Computed values

r²SCAN gives a free-standing 0.7 nm thick (10-10) film of Ru (P63/mmc) (6 atomic layers, both faces Ru-terminated and cut 0.78 Å above the next layer, with 8.7 F atoms/nm² adsorbed in an ordered layer on the top face) (remark: magnetic here, unlike the bulk, perhaps spuriously) a relaxed interlayer distance between layers 1 and 2 from the top of 0.770 Å, a relaxed interlayer distance between layers 2 and 3 from the top of 1.526 Å and a relaxed interlayer distance between layers 3 and 4 from the top of 0.760 Å.
r²SCAN predicts that an In atom (bonded to 5 O; to 6 O without the defect; 3.93 Å from the defect) at an O vacancy holding one H (charge -1; as H on metal; the missing O was bonded to 1 In, 1 Ga and 1 Zn; nearest metals In at 1.6 Å, Ga at 1.7 Å, Zn at 2.5 Å, Zn at 2.7 Å and Ga at 3.7 Å) in amorphous form of InGaZnO4 (remark: such values missed their lab check, which had only other elements; a learned potential made the glass; metals trap two of the electrons, and in HSE06 such forms are almost never as stable as charge +1) has a C_Q(¹¹⁵In) of 159 MHz and an asymmetry parameter η of the electric field gradient tensor of 0.55.
r2SCAN on r2SCAN+rVV10 geometries predicts that a surface Ge atom (bonded to 4 Ge; 2.0 Å below the surface's top heavy atom; one of 9 alike) of bare Ge(111), with adatoms and rest atoms (2×2) (remark: the real surface's full reconstruction is left out) has a Ge Bader charge (ground state) of 0.02 e and a Ge Bader charge (core-hole state, incl. hole charge) of -0.33 e.
scalar-relativistic r2SCAN gives the isolated neutral Nb–Tc diatomic system (positive sign corresponds to δ+ on Tc, lowest electronic state obtained) a dipole moment with the atoms 0.3 Å apart of 0.43 D, a dipole moment with the atoms 0.35 Å apart of 1.89 D, a dipole moment with the atoms 0.4 Å apart of 0.36 D, a dipole moment with the atoms 0.45 Å apart of 0.27 D, a dipole moment with the atoms 0.5 Å apart of -0.87 D and a dipole moment with the atoms 0.6 Å apart of -1.91 D.
LAK on r2SCAN geometries gives a Zn atom (bonded to 4 O at 1.95 to 2.26 Å) in amorphous In-Ga-Zn oxide (In:Ga:Zn = 2:1:1) (defect-free, quenched sample 3) (remark: such values missed their lab check; a learned potential made the glass) a zinc-67 quadrupolar coupling C_Q of 23.2 MHz.
r2SCAN + transition-state theory gives V_O defect in amorphous In-Ga-Zn oxide, In/Ga/Zn = 1/3/2 (realization no. 7 of the 168-atom cell) (remark: a learned potential made the glass; not checked against measurements) a diffusion activation energy of the defect (charge state +2, 100–400 °C) of 1.23 eV and a log10 of the frequency factor D0 for diffusion in cm²/s, charge +2, 100–400 °C of -1.5.
r2SCAN with HSE06 band edges predicts that zirconium-site strontium (Sr_Zr) in monoclinic ZrO2 (#14) (remark: a further charge may be stable) has a highest stable charge q of 0.00 e and a lowest stable charge state of -2 e.
rev-vdW-DF2 gives monolayer HfS2 on monolayer H-MoTe2 in antiparallel AbA BaC stacking (site order bottom to top, uppercase = anion, coherently strained layers) (remark: not checked against measurements; rough, as the gap is nearly or fully closed) an electrostatic potential of the top vacuum region relative to the bottom one of -282.6 mV, an interlayer shear mode (SM) frequency for rigid layers of 12.5 cm^-1 and an interlayer breathing frequency ωLB in the rigid-layer model of 28.5 cm^-1.